Calculated properties

1. TiTaMnIr, (110) film, about 9 Å thick, with Pt for the outermost Ir: HISS electronic density of states near the Fermi level (within about 0.2 eV) 0.368 states/eV per atom
2. Ti₃TaIn₂(110) slab in P4/mmm, 4.6 Å thick: WC electronic density of states near the Fermi level (within about 0.2 eV) 1.482 states/eV per atom
3. NbVC in C2/m: PBEsol electronic density of states near the Fermi level (within about 0.2 eV) 0.597 states/eV per atom
4. TiPdNiAu in I-4m2: r2SCAN electronic density of states near the Fermi level (within about 0.2 eV) 0.379 states/eV per atom, average Fermi velocity 4.663 10⁵ m/s
5. MgPd₅Al₄(101) slab in P4/mmm, 8.9 Å thick: MS-PBEl electronic density of states near the Fermi level (within about 0.2 eV) 0.388 states/eV per atom
6. TiMoAl₄, (001)-oriented slab, ~12 Å thick ({001} of the parent tetragonal lattice), outermost Ti replaced by Cu: MS1 electronic density of states near the Fermi level (within about 0.2 eV) 0.741 states/eV per atom
7. Ta₂WMo₆(100) slab in C2/m, 12.2 Å thick: PBEsol electronic density of states near the Fermi level (within about 0.2 eV) 0.663 states/eV per atom
8. Ti₄In₃, (0001)-oriented slab, ~12 Å thick ({0001} of the parent hexagonal lattice), outermost In replaced by Zn: r2SCAN electronic density of states near the Fermi level (within about 0.2 eV) 0.972 states/eV per atom